Simulation summary

PET-OMat-S (machine-learned potential) run on CrMn4Nb5 (P4/mmm, no. 123), (001) plane strained biaxially by -3% finished: volume = 14.0 Å³/atom
r2SCAN meta-GGA run on VRu7 (Fm-3m), on the lattice of VNi7 finished: longitudinal speed of sound in a polycrystal = 9.251 km/s, transverse speed of sound in a polycrystal = 4.754 km/s, elastic Debye temperature = 719.0 K
r2SCAN meta-GGA run on Cs3HO4S (P-43m, no. 215) finished: formation energy = -1.63 eV/atom
MACE-MPA-0 (machine-learned potential) run on AlIn5P3Sb3 (Amm2, no. 38) finished: shear modulus (Hill average) = 18.10 GPa, Young's modulus (Hill average) = 48.65 GPa, Poisson's ratio (Hill average) = 0.344, longitudinal speed of sound in a polycrystal = 3.597 km/s, transverse speed of sound in a polycrystal = 1.755 km/s, elastic Debye temperature = 200.9 K
SevenNet-0 (machine-learned potential) run on Co3Mn (R-3m, no. 166) finished: volume = 10.5 Å³/atom
r2SCAN meta-GGA run on CuH3K (I4/mmm, no. 139), in the KAuH3 lattice finished: shear modulus (Hill average) = 9.50 GPa, Young's modulus (Hill average) = 19.80 GPa, elastic constant C11 = 18.74 GPa, elastic constant C12 = -2.98 GPa, elastic constant C13 = 2.92 GPa, elastic constant C33 = 24.04 GPa
r2SCAN meta-GGA run on As2In2ORb2 (C2/m, no. 12) finished: median energy of the optical transitions = 4.306 eV
PET-OMat-S (machine-learned potential) run on AlFe7N2 (P4/mmm, no. 123) finished: shear modulus (Hill average) = 59.91 GPa, Young's modulus (Hill average) = 157.0 GPa, elastic constant C11 = 237.3 GPa, elastic constant C12 = 72.39 GPa, elastic constant C13 = 87.50 GPa, elastic constant C33 = 278.0 GPa
r2SCAN-L run on SrZrN2 (I-42d), at 3 GPa finished: hole mass (harmonic mean over directions) = 1.109 m_e
r2SCAN meta-GGA run on Ti2NbMoSi4 (Pmmm) finished: density = 5.584 g/cm³, mean distance to the nearest neighbour = 2.551 Å, lattice constant a = 3.498 Å, lattice constant b = 4.509 Å, lattice constant c = 7.484 Å, mean distance from the Mo site to its 12 nearest neighbours = 2.772 Å
DFT (PBEsol) run on FeHf2Ir (P4/mmm, no. 123) finished: net magnetic moment = 0.18 μB/atom
PET-MAD-S 1.6+D3(BJ) (machine-learned potential) run on BiF6LiRb2 (Fm-3m, no. 225) finished: volume = 15.9 Å³/atom
HSE06 hybrid DFT run on Ag2Bi2ZrO4Se2 (I4/mmm), +0.75% biaxial strain in the (001) plane finished: calculated smallest direct gap = 1.812 eV, median energy of the optical transitions = 4.999 eV
WC run on Zr2Pd2InP (I-42d) finished: median energy of the optical transitions = 2.370 eV
HSE06 hybrid DFT run on Cd5Hg3S7Te (Cm) finished: calculated smallest direct gap = 1.181 eV
HSE06 hybrid DFT run on CsO8Sb2Ta (C2/m, no. 12) finished: formation energy = -1.78 eV/atom
r2SCAN meta-GGA run on Mo2NiPt (Pmm2), at 2 GPa finished: lattice constant a = 2.681 Å, lattice constant b = 4.345 Å, lattice constant c = 4.818 Å, density = 13.18 g/cm³, mean distance to the nearest neighbour = 2.669 Å, shortest distance from Mo to its first shell of neighbours = 2.673 Å
HSE06+D3 run on C6H4F8N2O6 (P-1, no. 2) finished: calculated band gap = 6.34 eV
r2SCAN meta-GGA run on D019 Fe3Ga (P63/mmc, no. 194), (0001) plane strained biaxially by -2% finished: calculated band gap = 0.00 eV
LAK run on CdIn7 (Fm-3m, no. 225) finished: calculated band gap = 0.00 eV
r2SCAN meta-GGA run on Ta7Zn6 (R-3m) finished: volume = 15.8 Å³/atom
HSE06 hybrid DFT run on Ag3Mn3S8V (R-3m, no. 166), (0001) plane strained biaxially by +0.75% finished: largest spin moment on one atom = 3.973 μB
HSE06 hybrid DFT run on NbS (P-6m2, no. 187), -0.75% [1-100] uniaxial strain finished: calculated band gap = 0.00 eV
DFT (PBEsol) run on Fe6IrPtTi8 (I4/mmm, no. 139) (remark: without LO-TO splitting) finished: highest zone-center phonon frequency = 369 cm-1